Calculated properties

Compound & Symmetry & System & Method & Remark & Result \\
\hline
CsKH6PbO6 & R3 & - & r²SCAN & - & ρ 4.426 g/cc; mean distance to the closest neighbouring atom 1.311 Å; a-axis length 6.971 Å; average distance from the Pb site to its 6 nearest neighbors 2.197 Å \\
trigonal InAlCO & P3m1 & +1.2% equibiaxial strain in (0001) & PBE+D3 & doubtful: the average over energy may be far from the value at the Fermi level itself, and can even change the other way & density of states N(E) averaged over approximately EF ± 0.2 eV 0.134 states/eV per atom \\
cubic Na₃AgO & Pm3̄m & -2.4% equibiaxial strain in (001) & LDA & - & lowest optical phonon frequency at Γ (imaginary shown as negative) 92.43 1/cm \\
IrCu & P-1 & - & GGA-PBEsol & - & density of states N(E) averaged over approximately EF ± 0.2 eV 1.264 states/eV per atom \\